crystal, system, functional, ¹³C isotropic hyperfine parameter a_iso [MHz], "dipolar part of the ¹³C hyperfine interaction, (A∥ − A_iso)/2 [MHz]", net unpaired spin inside the atomic Voronoi polyhedron [electrons]
diamond (C), "nearest-neighbor S_C–V_C pair, charge -1, spin 1/2, about D3d symmetry, nucleus: C with 4 C at 1.54 to 1.55 Å, 3.18 Å from the atom with the most spin, mean of 6 alike", DD-PBE0 on HSE06 geometries, 6.97, 0.49, 0.004
beta-SiC, "nearest-neighbor P_Si–V_C pair, 3C polytype, charge 0, spin 1/2, about Cs symmetry, nucleus: C with 4 Si at 1.87 to 1.88 Å, 1.87 Å from the atom with the most spin", DD-PBE0 on HSE06 geometries, 40.0, 2.88, 0.037